First-principles data

[Zr(C8H4O4)(OH)2(H2O)3] in aqueous solution, capped octahedral, singlet, ligand bound by 2 carboxyl O; ligand, in any protonation state: phthalate | ωB97M-V/SMD//B3LYP-D4 with no outer waters | Zr partial atomic charge (IAO): 1.74 e | intrinsic atomic orbital charge on the phthalate ligand: -1.28 e | IAO group charge averaged over the water ligands: 0.15 e | average IAO charge per hydroxide ligand: -0.46 e | IAO partial charge of the most positively charged hydrogen atom: 0.437 e